Calculated properties

r²SCAN shifted to the HSE06 gap gives Cu2In2Hf3Se8 (space group C2/m) a n (λ = 589 nm, E at 7° to a) of 3.39, a n_b(589 nm) of 3.72 and an index of refraction at 589 nm almost perpendicular to the ab-plane of 3.88.
r²SCAN shifted to the HSE06 gap gives orthorhombic BaCeW2N6 (barium cerium tungsten nitride) (space group Amm2, no. 38) a refractive index along the a axis at 589 nm of 3.69, a n_b(589 nm) of 4.22 and a refractive index n_c at 589 nm of 3.75.
r²SCAN+rVV10 shifted to the HSE06 gap predicts that CsZnCrSe3 (space group P21/m) has a n (λ = 589 nm, E at 19° to a) of 2.68, a refractive index (589 nm, 43° from c) of 3.23 and a n_b(589 nm) of 3.41.
r²SCAN+rVV10 shifted to the HSE06 gap gives triclinic C14H10BrMnN2O3S (space group P-1, no. 2) a refractive index (589 nm, 45° from c) of 1.77, a n(589 nm) at 34° from the b axis of 2.07 and a refractive index (589 nm, 46° from c) of 2.18.
r²SCAN+rVV10 shifted to the HSE06 gap gives triclinic C3H11N11O3 (space group P-1, no. 2) a n (λ = 589 nm, E at 10° to a) of 1.56, a refractive index (589 nm, 25° from c) of 1.80 and a n(589 nm) at 43° from the b axis of 1.83.
r²SCAN shifted to the HSE06 gap + spin-orbit coupling predicts that monoclinic Cs2Hg3I8·H2O (space group Cm, no. 8) has a n_b(589 nm) of 2.25, a n (λ = 589 nm, E at 26° to a) of 2.30 and a refractive index (589 nm, 43° from c) of 2.42.
r²SCAN+U shifted to the HSE06 gap gives Sr4Fe2WMoO12 (space group P-1) a refractive index (589 nm, 32° from c) of 0.67, a RI at 589 nm (almost normal to the bc plane) of 1.71 and a n(589 nm) at 31° from the b axis of 1.94.
r²SCAN+rVV10 shifted to the HSE06 gap predicts that monoclinic MnP2S6 (space group C2, no. 5) has an index of refraction at 589 nm almost perpendicular to the ab-plane of 2.75, a n (λ = 589 nm, E at 8° to a) of 3.20 and a n_b(589 nm) of 3.24.
r²SCAN+U+rVV10 shifted to the HSE06 gap gives KMnPuCl6 (space group P-31c) an index of refraction at 589 nm for light polarized perpendicular to the c-axis of 1.68 and a refractive index n_c at 589 nm of 1.64.
r²SCAN shifted to the HSE06 gap + spin-orbit coupling gives hexagonal LaPoF (space group P6_3/mmc, no. 194) an index of refraction at 589 nm for light polarized perpendicular to the c-axis of 3.21 and a refractive index n_c at 589 nm of 3.49.
r²SCAN+rVV10 shifted to the HSE06 gap predicts that triclinic C28H22Br4O4 (space group P-1, no. 2) has a refractive index (589 nm, 19° from c) of 1.77, a n (λ = 589 nm, E at 33° to a) of 1.08 and a refractive index at 589 nm nearly normal to the ac plane of 2.05.
r²SCAN shifted to the HSE06 gap predicts that Ti3Ni4As4 (space group I-42m) has an index of refraction at 589 nm for light polarized perpendicular to the c-axis of 5.51 and a refractive index n_c at 589 nm of 5.67.